Relaxed structures from a DFT study of Ni(CH3C(O)CHC(CH2)O) adsorbed on Al-terminated Ni2Al3(10-11)

They can include metastable forms and reference structures, such as a clean host or a free molecule. Learned potentials proposed many of the starting structures, and made any amorphous part.

A slab (Al60C5H6Ni31O2), relaxed in rev-vdW-DF2 with the first 50 atoms held:
104
Lattice="11.7163 0 0 -5.5533 10.3166 0 0 0 27.5" pbc="T T F"
Al 5.361 1.13 6
Al 1.908 3.193 6
Al -1.546 5.256 6
Al 6.716 7.32 6
Al 3.262 9.383 6
Al 2.685 0.572 6.108
Al 8.154 1.882 6.054
Al -0.769 2.635 6.108
Al 4.7 3.946 6.054
Al 7.493 4.698 6.108
Al 1.246 6.009 6.054
Al 4.039 6.762 6.108
Al -2.208 8.072 6.054
Al 0.585 8.825 6.108
Al 6.055 10.136 6.054
Ni 9.837 0.777 7.418
Ni 6.383 2.841 7.418
Ni 2.929 4.904 7.418
Ni -0.524 6.967 7.418
Ni -3.978 9.031 7.418
Ni 7.162 0.221 7.528
Ni 3.708 2.284 7.528
Ni 0.254 4.348 7.528
Ni -3.2 6.411 7.528
Ni 5.063 8.474 7.528
Al 2.598 0.427 8.839
Al -0.856 2.49 8.839
Al 7.407 4.553 8.839
Al 3.953 6.617 8.839
Al 0.499 8.68 8.839
Al 5.391 1.179 8.892
Al 8.184 1.932 8.946
Al 1.937 3.243 8.892
Al 4.73 3.995 8.946
Al -1.517 5.306 8.892
Al 1.276 6.059 8.946
Al 6.746 7.369 8.892
Al -2.178 8.122 8.946
Al 3.292 9.433 8.892
Al 6.085 10.185 8.946
Ni 7.074 0.074 10.257
Ni 3.62 2.138 10.257
Ni 0.166 4.201 10.257
Ni -3.287 6.264 10.257
Ni 4.975 8.328 10.257
Ni 0.945 1.582 10.366
Ni 9.207 3.645 10.366
Ni 5.753 5.708 10.366
Ni 2.299 7.771 10.366
Ni -1.155 9.835 10.366
Al 8.124 1.798 11.637
Al 4.628 3.845 11.638
Al 1.178 5.934 11.636
Al -2.254 7.978 11.648
Al 6.018 10.047 11.63
Al 5.436 1.212 11.735
Al -0.837 2.51 11.717
Al 1.943 3.301 11.747
Al 7.424 4.57 11.698
Al 3.959 6.656 11.715
Al 6.775 7.409 11.748
Al 0.503 8.683 11.69
Al 2.62 0.475 11.753
Al -1.507 5.334 11.844
Al 3.313 9.46 11.818
Ni 5.624 5.52 13.104
Ni 0.858 1.404 13.21
Ni 6.408 2.871 13.227
Ni 2.966 4.984 13.248
Ni 2.209 7.585 13.177
Ni -3.907 9.072 13.192
Ni -1.247 9.715 13.155
Ni 9.889 0.872 13.252
Ni 9.096 3.482 13.262
Ni -0.47 7.048 13.259
Al 5.216 1.168 14.427
Al 7.946 1.503 14.389
Al 1.985 3.117 14.43
Al 7.396 4.59 14.419
Al 1.087 5.743 14.417
Al 6.742 7.258 14.439
Al 0.682 8.948 14.403
Al 5.962 9.925 14.38
Al -0.711 2.716 14.469
Al 4.577 3.766 14.451
Al 4.073 6.748 14.526
Al -2.198 8.037 14.464
Al 3.367 9.286 14.589
Al -1.533 5.289 14.687
Al 2.569 0.423 14.754
O 7.609 5.979 15.556
Ni 5.231 8.344 15.906
C -2.787 6.118 16.251
C -2.547 7.605 16.456
C -3.552 8.611 16.787
C -3.157 10.028 16.77
H -1.555 7.822 16.879
O 6.909 8.306 16.867
H -2.151 10.196 17.183
H 1.655 0.343 17.278
H 8.657 4.242 17.331
C 8.849 5.309 17.534
H -1.912 5.376 18.076
H 8.047 5.695 18.188

A slab (Al60C5H6Ni31O2), relaxed in rev-vdW-DF2 with the first 50 atoms held:
104
Lattice="11.7163 0 0 -5.5533 10.3166 0 0 0 27.5" pbc="T T F"
Al 5.361 1.13 6
Al 1.908 3.193 6
Al -1.546 5.256 6
Al 6.716 7.32 6
Al 3.262 9.383 6
Al 2.685 0.572 6.108
Al 8.154 1.882 6.054
Al -0.769 2.635 6.108
Al 4.7 3.946 6.054
Al 7.493 4.698 6.108
Al 1.246 6.009 6.054
Al 4.039 6.762 6.108
Al -2.208 8.072 6.054
Al 0.585 8.825 6.108
Al 6.055 10.136 6.054
Ni 9.837 0.777 7.418
Ni 6.383 2.841 7.418
Ni 2.929 4.904 7.418
Ni -0.524 6.967 7.418
Ni -3.978 9.031 7.418
Ni 7.162 0.221 7.528
Ni 3.708 2.284 7.528
Ni 0.254 4.348 7.528
Ni -3.2 6.411 7.528
Ni 5.063 8.474 7.528
Al 2.598 0.427 8.839
Al -0.856 2.49 8.839
Al 7.407 4.553 8.839
Al 3.953 6.617 8.839
Al 0.499 8.68 8.839
Al 5.391 1.179 8.892
Al 8.184 1.932 8.946
Al 1.937 3.243 8.892
Al 4.73 3.995 8.946
Al -1.517 5.306 8.892
Al 1.276 6.059 8.946
Al 6.746 7.369 8.892
Al -2.178 8.122 8.946
Al 3.292 9.433 8.892
Al 6.085 10.185 8.946
Ni 7.074 0.074 10.257
Ni 3.62 2.138 10.257
Ni 0.166 4.201 10.257
Ni -3.287 6.264 10.257
Ni 4.975 8.328 10.257
Ni 0.945 1.582 10.366
Ni 9.207 3.645 10.366
Ni 5.753 5.708 10.366
Ni 2.299 7.771 10.366
Ni -1.155 9.835 10.366
Al 8.096 1.804 11.626
Al 1.19 5.919 11.647
Al -2.253 7.974 11.646
Al 2.6 0.425 11.681
Al -0.858 2.507 11.698
Al 4.662 3.844 11.651
Al 7.415 4.574 11.701
Al 3.992 6.661 11.711
Al 6.789 7.406 11.745
Al 0.495 8.679 11.693
Al 3.301 9.488 11.731
Al 5.985 10.024 11.699
Al 5.405 1.202 11.825
Al 1.968 3.293 11.753
Al -1.493 5.327 11.848
Ni 0.824 1.448 13.147
Ni 2.222 7.638 13.142
Ni 9.88 0.784 13.226
Ni 9.091 3.472 13.184
Ni 3.012 4.998 13.172
Ni 5.655 5.532 13.174
Ni -1.256 9.644 13.164
Ni 6.424 2.933 13.252
Ni -0.481 7.042 13.317
Ni -3.973 9.117 13.274
Al 2.682 0.562 14.394
Al 7.94 1.528 14.351
Al -0.904 2.503 14.444
Al 1.23 5.947 14.425
Al 6.594 7.382 14.426
Al -2.393 7.805 14.415
Al 0.662 8.969 14.429
Al 3.405 9.289 14.424
Al 1.877 3.252 14.456
Al 4.548 3.748 14.5
Al 7.517 4.774 14.456
Al 4.035 6.71 14.519
Al 5.252 1.182 14.602
Al -1.591 5.227 14.675
Al 6.053 10.114 14.763
O 0.966 4.534 15.529
Ni 3.386 2.136 15.905
C -0.353 4.396 16.23
C -0.58 2.908 16.435
C 0.072 0.498 16.769
C 0.444 1.918 16.767
O 1.694 2.252 16.839
H 10.149 2.676 16.86
H 10.786 0.32 17.187
H -0.092 6.275 17.306
H -4.727 10.199 17.277
C -0.27 5.205 17.512
H -1.22 5.126 18.062
H 0.543 4.83 18.158

A slab (Al60C5H6Ni31O2), relaxed in rev-vdW-DF2 with the first 50 atoms held:
104
Lattice="11.7163 0 0 -5.5533 10.3166 0 0 0 27.5" pbc="T T F"
Al 5.361 1.13 6
Al 1.908 3.193 6
Al -1.546 5.256 6
Al 6.716 7.32 6
Al 3.262 9.383 6
Al 2.685 0.572 6.108
Al 8.154 1.882 6.054
Al -0.769 2.635 6.108
Al 4.7 3.946 6.054
Al 7.493 4.698 6.108
Al 1.246 6.009 6.054
Al 4.039 6.762 6.108
Al -2.208 8.072 6.054
Al 0.585 8.825 6.108
Al 6.055 10.136 6.054
Ni 9.837 0.777 7.418
Ni 6.383 2.841 7.418
Ni 2.929 4.904 7.418
Ni -0.524 6.967 7.418
Ni -3.978 9.031 7.418
Ni 7.162 0.221 7.528
Ni 3.708 2.284 7.528
Ni 0.254 4.348 7.528
Ni -3.2 6.411 7.528
Ni 5.063 8.474 7.528
Al 2.598 0.427 8.839
Al -0.856 2.49 8.839
Al 7.407 4.553 8.839
Al 3.953 6.617 8.839
Al 0.499 8.68 8.839
Al 5.391 1.179 8.892
Al 8.184 1.932 8.946
Al 1.937 3.243 8.892
Al 4.73 3.995 8.946
Al -1.517 5.306 8.892
Al 1.276 6.059 8.946
Al 6.746 7.369 8.892
Al -2.178 8.122 8.946
Al 3.292 9.433 8.892
Al 6.085 10.185 8.946
Ni 7.074 0.074 10.257
Ni 3.62 2.138 10.257
Ni 0.166 4.201 10.257
Ni -3.287 6.264 10.257
Ni 4.975 8.328 10.257
Ni 0.945 1.582 10.366
Ni 9.207 3.645 10.366
Ni 5.753 5.708 10.366
Ni 2.299 7.771 10.366
Ni -1.155 9.835 10.366
Al 8.124 1.797 11.633
Al 4.651 3.853 11.642
Al 1.186 5.936 11.631
Al -2.26 8.001 11.647
Al -0.837 2.511 11.714
Al 1.958 3.302 11.725
Al 7.421 4.569 11.7
Al 3.982 6.673 11.743
Al 6.79 7.422 11.722
Al 0.497 8.705 11.713
Al 5.995 10.044 11.682
Al 2.633 0.469 11.759
Al 5.436 1.216 11.751
Al -1.499 5.348 11.775
Al 3.304 9.473 11.8
Ni 0.864 1.395 13.209
Ni 9.091 3.461 13.196
Ni 2.973 4.984 13.236
Ni 5.627 5.508 13.175
Ni 2.178 7.583 13.17
Ni -3.952 9.131 13.241
Ni 9.911 0.863 13.27
Ni 6.456 2.912 13.25
Ni -0.496 7.061 13.276
Ni -1.271 9.647 13.251
Al 5.324 1.135 14.431
Al 7.991 1.534 14.392
Al 1.931 3.168 14.386
Al 4.555 3.677 14.433
Al 7.515 4.79 14.44
Al 1.07 5.731 14.397
Al 6.607 7.348 14.363
Al -2.432 7.796 14.421
Al -0.725 2.712 14.455
Al -1.581 5.248 14.48
Al 0.681 8.918 14.455
Al 3.388 9.278 14.518
Al 3.986 6.7 14.563
Al 5.979 10.045 14.62
Al 2.679 0.517 14.675
Ni 5.065 8.215 15.956
O 6.265 9.897 16.472
C 2.278 0.475 16.742
H 1.832 1.47 16.89
C -4.23 9.73 16.99
H 3.208 0.374 17.315
O 5.909 7.158 17.332
C -3.883 8.558 17.675
C 7.039 7.406 17.879
H 7.962 5.501 18.117
H -2.906 8.565 18.159
C 7.575 6.309 18.763
H 6.759 5.884 19.362
H -3.331 6.65 19.418

A slab (Al60C5H6Ni31O2), relaxed in rev-vdW-DF2 with the first 50 atoms held:
104
Lattice="11.7163 0 0 -5.5533 10.3166 0 0 0 27.5" pbc="T T F"
Al 5.361 1.13 6
Al 1.908 3.193 6
Al -1.546 5.256 6
Al 6.716 7.32 6
Al 3.262 9.383 6
Al 2.685 0.572 6.108
Al 8.154 1.882 6.054
Al -0.769 2.635 6.108
Al 4.7 3.946 6.054
Al 7.493 4.698 6.108
Al 1.246 6.009 6.054
Al 4.039 6.762 6.108
Al -2.208 8.072 6.054
Al 0.585 8.825 6.108
Al 6.055 10.136 6.054
Ni 9.837 0.777 7.418
Ni 6.383 2.841 7.418
Ni 2.929 4.904 7.418
Ni -0.524 6.967 7.418
Ni -3.978 9.031 7.418
Ni 7.162 0.221 7.528
Ni 3.708 2.284 7.528
Ni 0.254 4.348 7.528
Ni -3.2 6.411 7.528
Ni 5.063 8.474 7.528
Al 2.598 0.427 8.839
Al -0.856 2.49 8.839
Al 7.407 4.553 8.839
Al 3.953 6.617 8.839
Al 0.499 8.68 8.839
Al 5.391 1.179 8.892
Al 8.184 1.932 8.946
Al 1.937 3.243 8.892
Al 4.73 3.995 8.946
Al -1.517 5.306 8.892
Al 1.276 6.059 8.946
Al 6.746 7.369 8.892
Al -2.178 8.122 8.946
Al 3.292 9.433 8.892
Al 6.085 10.185 8.946
Ni 7.074 0.074 10.257
Ni 3.62 2.138 10.257
Ni 0.166 4.201 10.257
Ni -3.287 6.264 10.257
Ni 4.975 8.328 10.257
Ni 0.945 1.582 10.366
Ni 9.207 3.645 10.366
Ni 5.753 5.708 10.366
Ni 2.299 7.771 10.366
Ni -1.155 9.835 10.366
Al 8.122 1.787 11.629
Al 4.653 3.857 11.646
Al 1.184 5.934 11.626
Al -2.273 8.002 11.648
Al 5.431 1.216 11.748
Al -0.836 2.506 11.706
Al 1.962 3.303 11.719
Al 7.416 4.563 11.688
Al 3.978 6.662 11.729
Al 0.495 8.708 11.704
Al 6.003 10.035 11.679
Al 2.624 0.456 11.751
Al -1.499 5.351 11.766
Al 6.775 7.406 11.783
Al 3.308 9.466 11.811
Ni 2.173 7.59 13.148
Ni 0.863 1.403 13.196
Ni 6.447 2.903 13.237
Ni 9.102 3.458 13.163
Ni 2.972 4.99 13.232
Ni 5.641 5.521 13.203
Ni -1.265 9.66 13.24
Ni 9.906 0.866 13.261
Ni -0.489 7.061 13.251
Ni -3.952 9.114 13.272
Al 5.333 1.135 14.431
Al 8.004 1.57 14.396
Al 1.921 3.183 14.376
Al 4.555 3.686 14.434
Al 7.524 4.724 14.415
Al 1.07 5.748 14.394
Al -2.38 7.832 14.422
Al 0.663 8.901 14.45
Al -0.731 2.716 14.451
Al -1.596 5.261 14.468
Al 3.984 6.744 14.518
Al 6.686 7.28 14.534
Al 2.68 0.55 14.642
Al 3.334 9.315 14.562
Al 5.973 10.043 14.581
Ni 5.017 8.29 15.904
O 6.507 7.016 16.526
O 6.286 9.904 16.461
C 2.234 0.61 16.758
H 1.737 1.584 16.833
C -4.185 9.806 16.929
H 3.178 0.561 17.31
C 7.441 7.337 17.408
H 8.353 5.42 17.538
C -3.72 8.598 17.528
C 7.932 6.182 18.219
H -2.848 8.693 18.177
H 7.082 5.71 18.737
H -3.024 6.475 18.953

A slab (Al60C5H6Ni31O2), relaxed in rev-vdW-DF2 with the first 50 atoms held:
104
Lattice="11.7163 0 0 -5.5533 10.3166 0 0 0 27.5" pbc="T T F"
Al 5.361 1.13 6
Al 1.908 3.193 6
Al -1.546 5.256 6
Al 6.716 7.32 6
Al 3.262 9.383 6
Al 2.685 0.572 6.108
Al 8.154 1.882 6.054
Al -0.769 2.635 6.108
Al 4.7 3.946 6.054
Al 7.493 4.698 6.108
Al 1.246 6.009 6.054
Al 4.039 6.762 6.108
Al -2.208 8.072 6.054
Al 0.585 8.825 6.108
Al 6.055 10.136 6.054
Ni 9.837 0.777 7.418
Ni 6.383 2.841 7.418
Ni 2.929 4.904 7.418
Ni -0.524 6.967 7.418
Ni -3.978 9.031 7.418
Ni 7.162 0.221 7.528
Ni 3.708 2.284 7.528
Ni 0.254 4.348 7.528
Ni -3.2 6.411 7.528
Ni 5.063 8.474 7.528
Al 2.598 0.427 8.839
Al -0.856 2.49 8.839
Al 7.407 4.553 8.839
Al 3.953 6.617 8.839
Al 0.499 8.68 8.839
Al 5.391 1.179 8.892
Al 8.184 1.932 8.946
Al 1.937 3.243 8.892
Al 4.73 3.995 8.946
Al -1.517 5.306 8.892
Al 1.276 6.059 8.946
Al 6.746 7.369 8.892
Al -2.178 8.122 8.946
Al 3.292 9.433 8.892
Al 6.085 10.185 8.946
Ni 7.074 0.074 10.257
Ni 3.62 2.138 10.257
Ni 0.166 4.201 10.257
Ni -3.287 6.264 10.257
Ni 4.975 8.328 10.257
Ni 0.945 1.582 10.366
Ni 9.207 3.645 10.366
Ni 5.753 5.708 10.366
Ni 2.299 7.771 10.366
Ni -1.155 9.835 10.366
Al 8.124 1.796 11.633
Al 4.651 3.852 11.641
Al 1.186 5.936 11.631
Al -2.26 8.001 11.647
Al -0.837 2.511 11.714
Al 1.958 3.302 11.725
Al 7.421 4.569 11.7
Al 3.982 6.673 11.743
Al 6.79 7.422 11.721
Al 0.497 8.705 11.713
Al 5.995 10.044 11.682
Al 2.633 0.469 11.759
Al 5.436 1.216 11.751
Al -1.499 5.348 11.774
Al 3.304 9.473 11.8
Ni 0.864 1.395 13.209
Ni 6.456 2.912 13.25
Ni 9.091 3.461 13.196
Ni 2.973 4.984 13.236
Ni 5.627 5.508 13.174
Ni 2.178 7.583 13.17
Ni -3.952 9.131 13.241
Ni 9.911 0.863 13.271
Ni -0.496 7.061 13.276
Ni -1.27 9.647 13.251
Al 5.325 1.135 14.431
Al 7.991 1.534 14.392
Al 1.931 3.168 14.386
Al 4.555 3.677 14.433
Al 7.515 4.79 14.439
Al 1.07 5.732 14.397
Al 6.607 7.347 14.361
Al -2.432 7.797 14.421
Al -0.725 2.712 14.455
Al -1.582 5.248 14.48
Al 0.681 8.918 14.455
Al 3.389 9.278 14.519
Al 3.985 6.699 14.563
Al 5.979 10.045 14.62
Al 2.679 0.519 14.673
Ni 5.066 8.214 15.955
O 6.269 9.894 16.472
C 2.281 0.475 16.741
H 1.833 1.468 16.891
C -4.224 9.726 16.985
H 3.212 0.373 17.312
O 5.919 7.151 17.322
C -3.871 8.55 17.66
C 7.053 7.395 17.861
H 7.919 5.463 18.087
H -2.891 8.555 18.139
C 7.592 6.294 18.736
H -3.274 6.616 19.349
H 6.791 5.906 19.379
